First-principles data

- amorphous In-Ga-Zn oxide (In:Ga:Zn = 3:2:1), O atom (bonded to 2 In and 1 Ga; 3.08 Å from the defect) at an O vacancy holding one H (charge -1; as H on metal; the missing O was bonded to 4 In; nearest metals In at 1.9 Å, In at 2.1 Å, In at 2.4 Å, In at 2.9 Å and Ga at 3.5 Å): r²SCAN (remark: not checked against measurements; a learned potential made the glass; it may ionize in a larger cell; metals trap two of the electrons, and in HSE06 such forms are almost never as stable as charge +1; without the cell's charged background, about 0.2 eV higher per unit of positive charge; with the core hole its sign may differ) initial-state O 1s binding energy relative to the average for oxygen in the defect-free film -0.57 eV, initial-state ΔBE(O 1s) vs. the same atom without the defect -0.03 eV